Simulation summary

Crystal  Symmetry  Theory  Average volume per atom [Å³/atom]
B2NbTi  Cmcm  r2SCAN  11
CrFeO5P  Pnnm  r²SCAN+U  12